At the r²SCAN level, Ba2Ac3As4 (P-3m1) shows a net magnetic moment μ of 0.00 μB/atom.